Q: What does PBEsol on r²SCAN+rVV10 geometries give for a wurtzite Al0.67Sc0.33N(0001) thin-film capacitor with its top and bottom Mo(110) electrodes shorted together (8 cation planes thick, ordered alloy with zigzag chains of the rarer cation, bcc Mo strained to fit the film, abrupt single-domain model, with 1/3 N removed for each outermost cation at its top interface, polarized away from the top interface) (remark: not checked against measurements; includes any change in the interface's reconstruction)?
A: The energy change from the stoichiometric interface (relative to N2 at 0 K, uncorrected) is 2.02 eV per N removed.

Q: What does r²SCAN with a full core hole give for an O atom (of a hydroxyl; neighbours Zn at 1.89 Å (which has 4 O), Zn at 2.04 Å (5 O), In at 2.30 Å (6 O); H at 0.970 Å; 0.97 Å from the defect) at interstitial H (charge +1; as a hydroxyl; nearest metals Zn at 2.3 Å, Zn at 2.4 Å, Ga at 2.5 Å, In at 2.9 Å and In at 2.9 Å) in amorphous indium gallium zinc oxide with an atomic ratio of In:Ga:Zn = 2:1:3 (1 eV broadening, energies calibrated against the measured ZnO peak) (remark: such values missed their lab check; a learned potential made the glass)?
A: The onset energy of the oxygen K-edge NEXAFS spectrum at the 0.25 Mb level is 533.73 eV, the O K-edge absorption centroid position in the 528–548 eV window is 539.71 eV, the position of the 1st of 3 absorption peaks at the O K edge is 535.8 eV, the O K-edge absorption peak energy (2nd of 3 peaks) is 539.2 eV and the energy of the 3rd of 3 absorption maxima at the oxygen K edge is 542.1 eV.

Task: estimate the r²SCAN result for a silicon vacancy (V_Si) in the vicinity of the Si(001)-HfO2 interface (4.6 Å into the Si from interface 2, the lower (001) face of Si against HfO2, at a site bonded to 4 Si, Fermi level at the VBM of Si, against Si) (remark: one site in one model; not checked against measurements).
Answer: formation energy of the +2 charge state 3.90 eV, formation energy of the +1 charge state 3.64 eV and formation energy of the 0 charge state 3.41 eV

Task: estimate the PW6B95-D3(BJ)//ωB97X-D3(BJ) result for the product complex of the gas-phase ligand exchange Al(CH3CH(CH3)O)(CH3)2 + Ga(CH3)3 → Al(CH3)3 + Ga(CH3CH(CH3)O)(CH3)2 (spin-zero state) (remark: not checked against measurements).
Answer: ΔH(298 K) relative to separated reactants -107.7 kJ/mol

Task: estimate the DD-PBE0 on HSE06 geometries result for the (N_O–La_Hf) defect complex in HfO4Zr (Pc) (polar orthorhombic phase, Hf and Zr in alternate (001) planes, charge +1, spin 1/2, on the O site with 2 Hf and 2 Zr at a mean 2.19 Å, about C1 symmetry, nucleus: O with 2 Hf at 2.03 to 2.21 Å and 1 Zr at 2.13 Å, 2.64 Å from the atom with the most spin) (remark: this charge is never the stable one).
Answer: ¹⁷O isotropic hyperfine coupling constant -5.82 MHz, A_dip(¹⁷O) (A∥ = A_iso + 2A_dip) -4.68 MHz, electric quadrupole interaction constant eQV_zz/h of O-17 1.78 MHz and N↑ − N↓ in the atom's Voronoi cell 0.028 electrons

Q: What does LAK ΔSCF on r²SCAN geometries give for a Ga atom (neighbours O at 1.80, 1.83 and 1.93 Å; H at 1.62 Å; nearest metal Ga at 3.08 Å; 1.62 Å from the defect) at an O vacancy holding one H (charge +1; as H on metal; the missing O was bonded to 1 In, 2 Ga and 1 Zn; nearest metals Ga at 1.8 Å, Zn at 2.1 Å, Ga at 2.3 Å, In at 2.4 Å and Ga at 3.5 Å) in amorphous indium gallium zinc oxide with an atomic ratio of In:Ga:Zn = 1:4:1 (remark: not checked against measurements; a learned potential made the glass; without the cell's charged background, about 0.2 eV higher per unit of positive charge)?
A: The ΔBE(Ga 2p) relative to the Ga mean in the defect-free film is 0.21 eV.

Q: What does r²SCAN+rVV10 on rescaled r²SCAN geometries give for I trapped at a vacancy of C in cubic CTi (Fm-3m) (I coordination: 6 Ti + 12 C, vacancy E_f included, I ref.: HI with H2 evolved, C ref.: pure element) (remark: not checked against measurements; the small cell strains the trapped impurity, raising its energy)?
A: The dissolution energy neglecting zero-point vibrations is 6.50 eV and the E_sol incl. r2SCAN ZPE is 6.54 eV.

Task: estimate the r²SCAN molecular dynamics result for one impact of a neutral 25 eV F atom on free sheet of graphene (incident along the normal, aimed at a point 0.1 Å from the highest C atom, on a line that passes 0.10 Å from C at the top and 1.36 Å from C at the top, slab at 0 K, depths below the host's highest atom, negative above it) (remark: one trajectory, not a mean).
Answer: distance of the incident particle from the nearest target atom 63.1 fs into the simulation 3.15 Å

Task: estimate the DFT-LDA result for ZrO2:(La,V) in the polar Pca2₁ phase, on 9.38% and 9.38% of cation sites respectively (no applied stress, one quasirandom Zr26La3V3O64 supercell, single-domain homogeneous reversal, Pbcm-mediated, O crossing from one side of the cation planes to the other) (remark: the same calculation in r2SCAN+rVV10 missed its lab check; the polar phase is strongly distorted; real films switch at far lower fields).
Answer: intrinsic coercive field from max. dE/dP along the path, forward switching 18.3 MV/cm and intrinsic E_c from the steepest slope of the path (backward) 12.6 MV/cm

Task: estimate the HSE result for oxygen vacancy near the a-La2O3/a-HfO2 interface (a-La2O3, 5.8 Å from interface 2, 4-La-bonded site, E_F at a-La2O3 VBM, chemical potential from the O2 molecule) (remark: one site in one model; a lower electronic state wasn't relaxed; includes a wider rearrangement of the stack; not converged with the cell's size; not checked against measurements).
Answer: formation energy of the 0 charge state 6.14 eV

Q: What does ωB97M-V/SMD//B3LYP-D4 give for aqueous-phase Si-C bond scission by acidic hydrolysis (H3O⁺) in the Si(OH)3-CH2Si(OH)3 cluster model of SiC or SiCO (reactants plus 3 explicit H2O, etchant conc. 1 M, dissociative mechanism) (remark: this method missed its lab check; probably too high, as the hydronium must stay beside the bond)?
A: The gas-phase ΔE_el part of the activation Gibbs energy at 25 °C is 93.4 kJ/mol, the solvation part of ΔG_act (continuum model, T = 25 °C) is 4.7 kJ/mol, the ΔZPE‡ at 25 °C is 4.4 kJ/mol, the thermal enthalpy contribution to the Gibbs free energy of activation at 25 °C is -5.1 kJ/mol and the entropic contribution (−TΔS‡) to the Gibbs free energy of activation at 25 °C is 66.8 kJ/mol.

Task: estimate the r²SCAN+rVV10//rev-vdW-DF2 result for N2H4* → 2 NH2* on Rh(100) (remark: not checked against measurements).
Answer: Δ_rE for separately adsorbed species -2.01 eV

Q: What does binary-encounter-Bethe (BEB) theory on G0W0 levels//ωB97X-D3(BJ) give for gaseous MoMe(CO)3 (name: tricarbonyl(methyl)molybdenum) (remark: not checked against measurements)?
A: The total ionisation cross section σ_ion for 8 eV electrons is 0.0183 Å², the total ionisation cross section σ_ion for 10 eV electrons is 0.756 Å², the total ionisation cross section σ_ion for 12 eV electrons is 1.74 Å², the total ionisation cross section σ_ion for 15 eV electrons is 3.17 Å², the total ionisation cross section σ_ion for 20 eV electrons is 6.90 Å² and the total ionisation cross section σ_ion for 30 eV electrons is 12.5 Å².

Q: What does PBEsol on HSE06 geometries give for the (Ti_Ga–Ca_Ga) defect complex in β-Ga2O3 (C2/m) (charge +1, spin 1/2, on the Ga site with 6 O at a mean 2.00 Å and the Ga site with 6 O at a mean 2.00 Å, about C1 symmetry, nucleus: Ga with 4 O at 1.80 to 1.91 Å, 1.91 Å from the atom with the most spin) (remark: the isotropic part lacks core polarization)?
A: The isotropic hyperfine parameter a(⁶⁹Ga) is -55.2 MHz and the anisotropic part (A∥ − a_iso)/2 of the ⁶⁹Ga hyperfine interaction is 1.60 MHz.

Q: What does HSE give for the (Va_C–O_C) defect complex in 4H-CSi (hk configuration on C sites, total magnetic moment 1 μ_B for q = +3 and 0 μ_B for q = +2) (remark: one charge is never the lowest (negative U); the pair isn't bound at some charges; such barriers missed their lab check, and real ones can be far lower)?
A: The Marcus barrier height for electron trapping at the defect with charge +3 is 2.42 eV, the classical barrier for hole capture at charge state +2 (configuration-coordinate diagram) is 0.04 eV and the Marcus hole-capture barrier, q = +2 is 0.04 eV.

Q: What does rev-vdW-DF2 give for bulk diffusion of Cl in Cu (remark: the same calculation in r2SCAN missed its lab check)?
A: The energy difference between substitutional Cl and the most stable state of Cl there is 0.00 eV and the energy difference between the substitutional Cl–vacancy pair on Cu sites and the most stable state of Cl there is 0.36 eV.

Q: What does r²SCAN+rVV10//rev-vdW-DF2 give for the reaction HCHO* → HCO* + H* on Mo(110) precovered with 2.3 (EtCp) per nm² (1.75 nm² cell) (remark: the same calculation in rev-vdW-DF2 missed its lab check on clean surfaces' barriers; any barrier to entering the layer is left out)?
A: The E_TS relative to the gas-phase reactant is -1.95 eV.

Q: What does r²SCAN+rVV10 give for the reaction OH(surface) + 1/2 Br2(g) → Br(surface) + 1/2 O2(g) + 1/2 H2(g) on hydroxylated MgO(111), with 13.1 bridging OH per nm², after replacing 1.1 OH per nm² by Br (0.92 nm² cell) (remark: not checked against measurements)?
A: The integral reaction energy at this coverage, averaged from zero coverage is 1.56 eV.

Task: estimate the DD-r²SCAN result for the (H_i–F_i) defect complex in hexagonal GaN (μ_tot(q = +1) = 1 μB, μ_tot(q = 0) = 0 μB, q = 0 in a metastable atomic configuration) (remark: the same atoms are lower as another defect; such values missed their lab check).
Answer: vertical luminescence energy for conduction-band electron capture, initial defect charge +1 0.94 eV and vertical photoionisation energy for hole release from charge state +1 2.75 eV

Task: estimate the r²SCAN+rVV10 result for non-centrosymmetric orthorhombic Pca21 ZrO2 with Se on 6.25% of the anion positions (mechanically free Zr32O60Se4 cell, single-domain switching by way of Pbcm, oxygen traversing the cation layers).
Answer: mean anion travel with respect to the cation sublattice 0.608 Å and effective charge of an anion over its travel -2.03 e

Task: estimate the r²SCAN result for the (Va_Al–O_i) defect complex in cubic Al2Lu (Fd-3m) (remark: not checked against measurements).
Answer: defect formation energy relative to the lowest-energy O site at the Al-rich limit where a native defect becomes spontaneous 1.91 eV, defect formation energy relative to the lowest-energy O site at the Lu-rich limit where a native defect becomes spontaneous 0.75 eV and formation energy relative to the most stable O site, at the midpoint of the chemical potential range 1.33 eV

Task: estimate the PBEsol ΔSCF on r²SCAN+rVV10 geometries result for a C atom (in C6H16N2Zr; bonded to 3 H and C; one of 2 alike) of the adsorbed product of the step O-H* + O-Zr(NEtMe)3* → (O)2Zr(NEtMe)2* + HNEtMe (earlier: Zr(NEtMe)4 binds at O-H and loses NEtMe as HNEtMe) on a-SiO2 (4.1 OH/nm²) (adsorbed at an areal density of 0.69/nm²) (remark: its lab check passed, but had no case like this; one small patch, and a learned potential made the glass; the surface is metastable, as it has a lower form; the product may have lower forms).
Answer: C 1s core ionization energy (relative to the vacuum level of the surface with no adsorbate, calibrated using one experimental peak) 290.04 eV

Q: What does harmonic transition-state theory on optB88-vdW//rev-vdW-DF2 give for the elementary step O3* ⟶ O2* + O* on a Ru(10-15) surface precovered with trimethylenemethane, C(CH2)3, at 2.2 nm⁻² (1.35 nm² cell, tmm: trimethylenemethane) (remark: the same calculation in rev-vdW-DF2 missed its lab check on clean surfaces' barriers; the layer rearranges into a lower form than its reference; an adsorbed state may be short-lived; it may split as it lands; the layer has a lower arrangement that the search missed; the layer rearranges into a higher form than its reference, and a lower one may exist; the search may have missed a lower arrangement of the layer; the barrier may be far too high, as the top wasn't joined to the reactant; no saddle, as the path falls straight to the products; further bonds break past the saddle)?
A: The log₁₀(k_−1/s⁻¹), reverse step, per site with θ = 1 for each reacting adsorbate, T = 300 °C is -23.0.

Q: What does r²SCAN give for an O dangling bond (backed by one Si) with added H near the interface of SiO2 on 3C-SiC(001) (3.6 Å from interface 1 on the amorphous SiO2 side) (remark: one site in one model; a lower structure may be missing; the same calculation in HSE06 missed its lab check)?
A: The binding energy (positive if bound) relative to interstitial H 4.9 Å into the amorphous SiO2 (Fermi level at the VBM of 3C-SiC) is 3.15 eV.

Task: estimate the harmonic transition-state theory on optB88-vdW//rev-vdW-DF2 result for the reaction CH3CH(CH3)OH* → CH3C(CH3)OH* + H* on Ir(111) precovered with 7.8 Cl per nm² (1.03 nm² cell) (remark: the same calculation in rev-vdW-DF2 missed its lab check on clean surfaces' barriers; the barrier may be too high, as the path starts above the reactants' lowest state; the search may have missed a lower arrangement of the layer; the barrier may be too low, as DFT didn't follow the whole path; any barrier to entering the layer is left out; may be too fast, as any rise to the separated fragments isn't counted).
Answer: log10 of the reactive sticking coefficient at 300 °C, neglecting site blocking by the layer -4.8

Q: What does LAK on r²SCAN geometries give for an O atom (bonded to 2 Ga and 1 Zn; 2.91 Å from the defect) at an O vacancy holding two H (charge 0; as two H on metals; the missing O was bonded to 1 Ga and 2 Zn; nearest metals Ga at 1.8 Å, Zn at 2.0 Å, Zn at 2.1 Å, Zn at 2.8 Å and Zn at 3.7 Å) in amorphous Ga-Zn oxide (Ga:Zn = 1:1) (remark: such values missed their lab check; a learned potential made the glass)?
A: The ¹⁷O quadrupolar coupling constant C_Q is 4.33 MHz.

Task: estimate the r²SCAN result for a Zn atom (neighbours O at 1.92, 1.94 and 2.02 Å; H at 1.62 Å; nearest metal Zn at 2.61 Å; 1.62 Å from the defect) at interstitial H (charge -1; as H on metal; nearest metals Zn at 1.6 Å, Zn at 1.7 Å, In at 2.9 Å, In at 3.3 Å and Zn at 3.6 Å) in amorphous In-Zn-O with In:Zn = 2:1 (remark: such values missed their lab check; a learned potential made the glass; usually not the lowest form at this charge; includes a lasting rearrangement of the glass).
Answer: C_Q(⁶⁷Zn) 13.6 MHz and asymmetry η_Q of the quadrupole coupling tensor 0.39

Q: What does transition-state theory on RPBE//r²SCAN+rVV10 give for the reaction AlCl3(g) → AlCl2* + Cl* (dissociative adsorption; AlCl2 goes to the N rest atom and Cl to the Al adatom) at an adatom and the nearest rest atom (bare Al and bare N) on clean AlN(000-1)-2×2 with Al adatoms (1.00 nm² cell) (remark: r2SCAN+rVV10 missed its lab check on barriers)?
A: The base-10 log of the elementary-step rate constant, in s⁻¹, from the adsorbed initial state at 1100 °C is 11.9, the base-10 log of the elementary-step rate constant, in s⁻¹, from the adsorbed initial state at 1350 °C is 12.2 and the base-10 log of the elementary-step rate constant, in s⁻¹, from the adsorbed initial state at 1600 °C is 12.3.

Task: estimate the r²SCAN result for a Zn atom (bonded to 5 O; 3.30 Å from the defect) at an O vacancy holding one H (charge -1; as H on metal; the missing O was bonded to 2 Ga and 1 Zn; nearest metals Ga at 1.6 Å, Zn at 1.7 Å, Ga at 1.9 Å, Ga at 2.9 Å and Zn at 3.4 Å) in amorphous indium gallium zinc oxide with an atomic ratio of In:Ga:Zn = 1:3:2 (remark: such values missed their lab check; a learned potential made the glass; it may ionize in a larger cell; metals trap two of the electrons, and in HSE06 such forms are almost never as stable as charge +1).
Answer: C_Q(⁶⁷Zn) 23.3 MHz and asymmetry η_Q of the quadrupole coupling tensor 0.30

Task: estimate the r²SCAN-D4//ωB97X-D3(BJ) result for the gas-phase oxygen transfer Ir(hfac)(CO) + N2O → IrO(hfac)(CO) + N2 (hfac: hexafluoroacetylacetonate) (remark: the same calculation in ωB97M-V missed its lab check on activation energies; strong spin-orbit coupling is left out; a far lower saddle may exist).
Answer: 298 K activation enthalpy for the singlet channel measured from the separated-reactant asymptote -25.6 kJ/mol

Task: estimate the r²SCAN result for La on Hf's site next to interstitial Li in monoclinic HfO2 (P21/c) (in its lowest form at each charge) (remark: the supercell may bias an open shell's anisotropy; not checked against measurements).
Answer: gradient of formation energy against tensile biaxial strain, (001) plane, charge +1, p-type limit (E_F at VBM) -255 meV/% and strain derivative of the defect formation energy under uniaxial tension along [100], charge state +1, Fermi level at the VBM -62 meV/%

Task: estimate the rev-vdW-DF2 result for F at a subsurface interstitial site of the Si-terminated C49-TiSi2(021) surface (axes a < c < b, the most weakly bound atom of an adsorbed layer of 9.8 F atoms/nm² (8 per cell), with the others left on the surface, most stable site 2.37 to 4.73 Å deep) (remark: the real surface would probably be partly covered by its own adatoms).
Answer: lowest of three vibrational eigenfrequencies with only the F atom free to move 222 cm-1, F vibrational frequency (second highest of three modes, frozen lattice) 307 cm-1 and F local vibrational mode (LVM) frequency, highest of three, host frozen 425 cm-1